Simulation summary

DFT-PBEsol gives the band of the bend of OH bonded to Si (mixed with the motion of the slab's own bonds; Si-O stretch of OH bonded to Si; the higher in wavenumber of 2 such; 3 modes per cell) at the reacting site before the step O-H* + HfCl4 → O-HfCl3* + HCl on hydroxylated (101) face of α-cristobalite SiO2 with 4.9 OH nm⁻² present as single silanols (1.6 nm² supercell) (remark: not checked against measurements; rough, from few k-points) an I_IR per cell (in-plane, x + y) of 220 km/mol. ωB97M-V//ωB97X-D3(BJ) gives the gas-phase dissociation AlH2Me⁺ → AlHMe + H⁺ (remark: not checked against measurements) a dissociation energy (T = 0 K) of 7.58 eV. DFT-r2SCAN predicts that an In atom (bonded to 5 O; 2.24 Å from the defect) at an O vacancy (charge +2; the missing O was bonded to 1 In and 2 Zn; nearest metals In at 2.2 Å, Zn at 2.4 Å, Zn at 2.5 Å, Ga at 2.7 Å and Ga at 2.8 Å) in amorphous InGaZnO4 (a-InGaZnO4) (remark: not checked against measurements; a learned potential made the glass; without the cell's charged background, about 0.2 eV higher per unit of positive charge; with the core hole its sign may differ) has an In 1s binding energy shift without final-state effects, relative to the In average in the defect-free film of 0.44 eV and an initial-state indium 1s core-electron binding energy minus that of the same atom without the defect of 0.33 eV. DFT-r2SCAN predicts that Zn at the (11-22)[1-100] symmetric tilt grain boundary of hcp Ru (substituted for Ru where the boundary is most open, one solute atom per 0.95 nm² of grain boundary) (remark: this method missed its lab check) has a ΔE_seg (bulk Ru substitutional reference, negative = exothermic segregation) of -0.36 eV. RPBE//rev-vdW-DF2 gives the elementary step cyclo[CH2CH2CHCHCH]* → c-C5H6* + H* on CoSi2(110) (Co/Si termination) (remark: the barrier may be too low, as DFT didn't follow the whole path) an E_TS − E_IS, with the adsorbed reactant as initial state of 0.82 eV. r2SCAN+rVV10 gives hydroxylated monoclinic HfO2(001), with 7.6 bridging OH per nm², after replacing 1.9 OH per nm² by Br (surface unit cell of 1.05 nm²) (remark: from a provisional projection) a mean ICOHP in the starting surface of the hafnium–oxygen back bonds that remain intact, surface Hf subsequently bonded to 1 added Br of -5.16 eV and a bond-averaged ICOHP for intact back bonds from surface Hf with 1 added Br to neighboring O, after modification of -4.99 eV. optB88-vdW//r2SCAN+rVV10 predicts that the reaction Ru(EtCp)2 → Ru(EtCp)* + EtCp* (Ru(EtCp)2 = bis(ethylcyclopentadienyl)ruthenium) at a full inhibitor layer of acetic acid (bound by AcOH → C2H3O2* + ½ H2; 6.8 per nm²) on bare Co(0001) (1.47 nm² cell) (remark: not checked against measurements; a structure isn't fully relaxed; a surface atom is drawn up, over an unknown barrier; from a constrained structure, not a true saddle) has an E_TS relative to the separated reactants of 4.33 eV, an activation barrier from the adsorbed state of 5.12 eV and a ΔE‡ shift of the TS level by the inhibitor (inhibited − uninhibited, best site on each) of 4.78 eV. DFT-r2SCAN gives interstitial fluorine in amorphous gallium zinc oxide (Ga:Zn = 1:5) (charge state -1, fluoride ion, F–Zn bond lengths 1.95 and 2.08 Å) (remark: a learned potential made the glass) a highest defect-mode frequency in the harmonic, fixed-host approximation of 409 cm-1 and a net atomic charge of that F from Bader analysis of -0.80 e. RPBE//rev-vdW-DF2 gives the bond scission of adsorbed Mo(CH2CHCHCH2) that gives Mo(CH2CHCHCH)* and H* on molybdenum (110) (remark: this method puts whole depositions too far uphill) a ΔE_rxn (species adsorbed separately) of -0.24 eV. rev-vdW-DF2 predicts that the dissociation step *CCHCHCHCCHCHC → *CHCHCHC + *CCHCHC on N/Rh(111) with 4.0 N atoms per nm² already on the surface (1.01 nm² surface supercell) (remark: this method missed its lab check on clean surfaces' barriers; the layer rearranges into a higher form than its reference, and a lower one may exist) has an E_TS − E_IS, with the adsorbed reactant as initial state of 1.42 eV, a reverse E_a relative to isolated adsorbed products of 0.90 eV and an E_TS(covered) − E_TS(clean), both relative to the gas phase of 1.05 eV. ωB97X-D3(BJ) predicts that gaseous GeHF3⁻ (doublet, anion of: trifluorogermane) has a Hirshfeld charge q(Ge) of 0.20 e, a Hirshfeld charge q(H) of -0.11 e, a least positive Hirshfeld partial charge among the fluorine atoms of -0.38 e, a most positive F net atomic charge by Hirshfeld partitioning of -0.33 e, a Hirshfeld spin population on the Ge atom of 0.65 and a Hirshfeld spin population on the H atom of 0.07. r2SCAN+rVV10 predicts that scandium-doped Hf0.5Zr0.5O2, antipolar orthorhombic phase (Pbca), 6.25% of cation sites doped, 1.56% of oxygen sites vacant as compensation (epitaxially strained to the (111) plane of the polar phase at +1% biaxial strain, in its own lowest-energy orientation, single Hf15Zr15Sc2O63 SQS) has a Q_Bader(Sc), mean of 2.12 e, a Q_Bader(Hf), mean of 2.73 e, a Q_Bader(Zr), mean of 2.69 e and a Q_Bader(O), mean of -1.36 e. DFT-HSE06 predicts that incorporated water (one molecule, as H2O or two hydroxyls) in amorphous In-Ga-Zn-O with [In]:[Ga]:[Zn] = 4:1:1 (at a site beside a void where it rests at charge 0 as two hydroxyls, with O bonded to Ga at 1.86 Å, In at 2.19 Å, and O bonded to Zn at 2.10 Å, In at 2.25 Å, In at 2.27 Å, Fermi level at the conduction band minimum, against water vapour) (remark: a learned potential made the glass; not checked against measurements, and a related check on crystals missed; without dispersion; one site in one model) has a defect formation energy E^f[X^q] for q = 0 of -0.75 eV. CCSD(T)//ωB97X-D3(BJ) predicts that the gas-phase dissociative ionization e⁻ + HfCp(NH2) → Hf(NH2) + Cp⁺ + 2 e⁻ (remark: not checked against measurements) has a 0 K thermochemical limit for the reaction of 12.69 eV. HSE06+rVV10 on r2SCAN+rVV10 geometries gives free-standing monolayer 1H-MoS2 with a 21.8° tilt boundary of pentagons and heptagons, with S-S bonds (120 atoms per periodic cell of the layer) (remark: the cell has a second, opposite boundary) an E_HOMO − E_vac of -5.77 eV and a bottom empty electronic level, measured from the vacuum level of -5.17 eV. DFT-HSE06 gives O_i defect in amorphous In-Ga-Zn oxide, cation ratio In:Ga:Zn = 1:4:1 (at a site where it rests at charge 0 as a peroxide ion, with O bonded to Ga at 1.85 Å, and O bonded to Ga at 1.87 Å, Ga at 2.26 Å, Fermi level at the conduction band minimum, against ½O2) (remark: a learned potential made the glass; not checked against measurements, and a related check on crystals missed; one site in one model) a defect formation energy E^f[X^q] for q = 0 of 1.01 eV. DFT-r2SCAN predicts that vacancy-compensated Mg-doped ZrO2 (monoclinic, P21/c) with 6.25% Mg on cation sites and 3.12% vacancies on O sites (epitaxially strained to the (111) plane of the polar phase at +2% biaxial strain, in its own lowest-energy orientation, single Zr30Mg2O62 SQS) (remark: not checked against measurements) has a mean strain-clamped static permittivity, electronic plus ionic of 21.4, a static ε^S_33 in the film frame, long axis at ~55° and twofold axis at ~55° to the film normal, normal within the obtuse monoclinic angle of 20.8, an ε_∞ (mean) of 4.83, a minimum principal value of the static relative permittivity tensor at fixed strain of 18.2, a middle eigenvalue of the static dielectric tensor at fixed strain of 21.8 and a largest principal static dielectric constant at fixed strain of 24.2. RPBE//rev-vdW-DF2 predicts that TiBr4* dissociation to TiBr3* + Br* over Si-terminated TiSi(210) (lattice constants b < c < a) has an E_TS − E_IS, with the adsorbed reactant as initial state of 0.00 eV and an apparent activation barrier, referenced to the gas-phase reactant of -0.67 eV. HSE06 on r2SCAN geometries (VASP) predicts that substitutional Ca on the Ga site at the (111) intrinsic stacking fault in GaAs (F-43m) (charge state -1, relative to its bulk site on the lower-energy side of the polar fault) (remark: not checked against measurements; uncertain by about 0.005 eV from the potential step across the fault) has a site energy ΔE in a hexagonal (h) stacking environment, 0.4 Å from the centre of the planar defect towards the cation-terminated face of -0.166 eV and a relative energy of the site in a hexagonally stacked layer 2.9 Å from the fault centre towards the anion-terminated face of -0.061 eV. r2SCAN+rVV10//rev-vdW-DF2 predicts that SiFCH3 adsorption on Si-terminated MnP-type RhSi(011), axes ordered b < a < c (remark: the same calculation in rev-vdW-DF2 missed its lab check) has an energy of formation from CH4(g), SiH4(g), HF(g) and H2(g) of -2.27 eV. rev-vdW-DF2 with HSE06 band edges gives hafnium incorporated on the aluminum sublattice (Hf_Al) in YAl3N4 (Cm) (ordered compound, not a random alloy, Wyckoff site 2a, 4 × N at d_avg = 1.95 Å, Δμ_i = 0 for every element i (relative to the pure element)) (remark: not checked against measurements) a formation energy with the Fermi level at midgap of -0.90 eV and a q minimizing the formation energy E_f(q) at E_F = E_g/2 above the VBM of 1 e. ωB97M-V//ωB97X-D3(BJ) predicts that gaseous WCl5(NH2) (name: amidopentachlorotungsten) (remark: not checked against measurements; far from the other functionals) has a vertical EA of 3.75 eV, an EA (adiabatic) of 4.04 eV and an anion VDE of 4.23 eV. HSE06+rVV10 on r2SCAN+rVV10 geometries gives lone palladium atom on a free-standing one-layer 1H-MoSe2 membrane with one vacant Se column (two Se atoms missing) (adatom binding site, substrate supercell of 79 atoms) an energy of the highest occupied state referenced to the atom-side vacuum level of -5.71 eV and an E_LUMO vs. vacuum level on the side with the atom of -4.08 eV. r2SCAN + SOC + Boltzmann transport with a constant mean free path gives Y2Ni2In (Cmmm) (relaxed using the r2SCAN functional, c the shortest axis and b the longest) (remark: the same calculation in r2SCAN missed its lab check; so anisotropic that a polycrystal's value can lie far from the mean) a 295 K Hall concentration (unsigned, from the mean Hall coefficient) of 8.46 ×10²² cm⁻³ and a Hall mobility μ_H at 295 K per nanometer of mean free path of 0.508 cm²/(V s).